Simulation summary

We ran r2SCAN on Si(001) covered by Zr3Si2, with segregated Ag and found that its interface energy is 0.92 J/m².

We ran r2SCAN on c-BN(001) covered by PdGa and found that its interface energy is 4.67 J/m².

When AlN(10-10) covered by FeB4 is calculated with r2SCAN, the interface energy is 2.16 J/m².

We ran r2SCAN on Hf on AlN(10-10) and found that its interface energy is 0.34 J/m².

We ran r2SCAN on Re on β-Ga2O3(100) and found that its interface energy is 2.61 J/m².

When GaAs(001) covered by TaIr is calculated with r2SCAN, the interface energy is 1.38 J/m².

When α-Ga2O3(0001) covered by C49-TiSi2 is calculated with r2SCAN, the interface energy is -2.62 J/m².

When 3C-SiC(001) covered by Ni2Ge is calculated with r2SCAN, the interface energy is 1.55 J/m².

We ran r2SCAN on 6H-SiC(000-1) covered by Au5Sn and found that its interface energy is 1.17 J/m².

When Ge(111) covered by Ti2Pd is calculated with r2SCAN, the interface energy is 0.26 J/m².

We ran r2SCAN on Ta2C on 6H-SiC(000-1) and found that its interface energy is 1.33 J/m².

When Ge(111) covered by RhBi is calculated with r2SCAN, the interface energy is 0.07 J/m².

We ran r2SCAN on Si(111) covered by OsB2 and found that its interface energy is 1.28 J/m².

We ran r2SCAN on Nb on c-BN(110) and found that its interface energy is 2.80 J/m².

We ran r2SCAN on InAlAs2(001) covered by ScZn and found that its interface energy is -0.46 J/m².

We ran r2SCAN on O-terminated diamond(001) covered by Mo2B and found that its interface energy is -0.93 J/m².